Computed values

With r2SCAN on r2SCAN+rVV10 geometries, we obtain for a Si atom (bonded to 3 Ru of the surface) of reacted SiI4 (split into Si (on Ru) and 4 × I (on Ru)) on bare (0001)-oriented ruthenium surface (coverage 0.99 per nm²) (remark: other products may be lower) a Bader charge on Si in the ground state of 0.53 e, a QTAIM charge of Si in the presence of the core hole, including the hole's charge of -0.16 e and a gain in QTAIM electron population of the adsorbate due to the core hole (exaggerates the charge transfer) of 1.65. With DFT-LDA, we obtain for ZrO2:Si (polar orthorhombic, Pca2_1) with Si on 3.12% of cation sites and 3.12% of O sites vacant, the vacancies uncompensated (stress-free, one quasi-random Zr31SiO62 cell) (remark: not checked against measurements) a calculated bandgap (counting any defect levels) of 0.9 eV. Calculations on (1-ethyl-1,4-cyclohexadiene)(ethylbenzene)ruthenium adsorbed on a full inhibitor layer of (dimethylamino)trimethylsilane (bound by SiMe3(NMe2) + H* → SiC3H9* + C2H7N; 2.8 per nm²) on amorphous SiO2 with 4.1 OH per nm² (1.45 nm² cell) with transition-state theory on HSE06-D3(BJ)//r2SCAN+rVV10 (remark: not checked against measurements; crowded by its periodic images; one patch of a glass that a learned potential made; the slab has a lower form; with estimated vibrations) yield a lg(k_des/s⁻¹), molecular desorption, T = 150 °C of 11.9. With LAK, we obtain for NiCaN (P42/mmc) (r2SCAN structure) a ρλ along the a axis at constant λ of 9.38 ×10⁻¹⁶ Ω m², a product of bulk resistivity and electron mean free path for current along c, with constant mean free path of 367 ×10⁻¹⁶ Ω m² and a ratio λ/⟨σ⟩ of mean free path to direction-averaged conductivity (constant λ) of 13.9 ×10⁻¹⁶ Ω m².